First-principles data

| Crystal | Case | Functional | Remark | Result |
|---|---|---|---|---|
| Co(0001) (clean surface) | surface Co atom (bonded to 9 Co, and to Al of the adsorbate; 0.2 Å above the adsorbate-free surface's top heavy atom; one of 2 alike) beside the adsorbed product of the step AlHMe2 → AlMe2* + H*, 1.19 nm⁻² coverage | PBEsol ΔSCF on r2SCAN+rVV10 geometries | its lab check passed, but had no case like this; the product may have lower forms; about the mean of a spin-split line | XPS chemical shift of Co 2p3/2 from the substrate component -0.14 eV |
| clean CoSi$_{2}$(111) surface with Si–Co–Si trilayer termination | surface Co atom (bonded to 7 Si, and to N of the adsorbate; 0.4 Å below the adsorbate-free surface's top heavy atom) beside intact adsorbed benzotriazole, 0.91 nm⁻² coverage | PBEsol ΔSCF on r2SCAN+rVV10 geometries | its lab check passed, but had no case like this | XPS chemical shift of Co 2p3/2 from the substrate component 0.07 eV |
| OH/H-terminated Si(100)-(2×1) (one of each per dimer, all OH on the same side of the dimer row) | Co atom (in C3HCoNO4; bonded to 3 C and N, and to Si of the surface) of reacted Co(CO)3(NO) (turned into C3HCoNO4 (with H from the slab, on Si)), 0.85 nm⁻² coverage | r2SCAN ΔSCF on r2SCAN+rVV10 geometries | not checked against measurements; the surface is metastable, as it has a lower form; other products may be lower; less sure for a transition metal in a compound | shift in cobalt 2p3/2 binding energy from that of cobalt bonded to N and 3 C in Co(CO)$_{3}$(NO) vapour -3.03 eV; initial-state effect on the cobalt 2p3/2 binding-energy shift with respect to Co bound to N and 3 C in gas-phase Co(CO)$_{3}$(NO) -1.16 eV; ΔBE_final(Co 2p3/2) vs. Co bonded to N and 3 C in gas-phase Co(CO)$_{3}$(NO) -1.87 eV |
| Ir(111), with a quarter layer of O in fcc hollows (2×2) | Co atom (bonded to 3 C and N, and to 2 Ir of the surface) of intact adsorbed Co(CO)3(NO), coverage 0.98 per nm² | RPBE ΔSCF on r2SCAN+rVV10 geometries | not checked against measurements; partly dissociated, with a bond stretched by over 18%; at best metastable, as a reacted form is lower; less sure for a transition metal in a compound | ΔBE(Co 2p3/2) vs. Co bonded to N and 3 C in Co(CO)$_{3}$(NO)(g) (adsorbate-free surface work function added) -2.63 eV |
| Mo(110) (clean surface) | Co atom (in C5H5Co; bonded to 5 C, and to 4 Mo of the surface) of the adsorbed product of the step CoCp2 → Co(C5H5)* + C5H5*, 0.89 nm⁻² coverage | RPBE ΔSCF on r2SCAN+rVV10 geometries | not checked against measurements; the product may have lower forms; less sure for a transition metal in a compound | core-level Co 2p3/2 binding-energy shift (relative to Co bonded to 7 C in gaseous CoCp(CO)2, after adding the adsorbate-free surface's work function) -3.29 eV |